Simulation summary

La6Ru2IrAu [R3], 193Ir Mössbauer spectrum by r²SCAN → δIS (Ir, rel. to Ir metal) 3.65 mm/s
TbPtGa [Pnma] by r²SCAN → closest Pt–Ga contact distance 2.59 Å, closest Tb–Pt contact distance 2.91 Å
tricobalt boride [Pnma] by r²SCAN → bulk resistivity times mean free path along the axis where the product is largest 16.1 ×10⁻¹⁶ Ω m², current spin polarization 59 %
BiCdCl [Cm] by r2SCAN shifted to the HSE06 gap + spin-orbit coupling → computed E_onset − Eg 0.14 eV, lowest photon energy with direct absorption coefficient α_dir ≥ 10 μm⁻¹ 1.16 eV, direct absorption coefficient at 589 nm 22 per μm, ideal PCE at 0.5 μm absorber thickness (direct transitions only) 9.6 %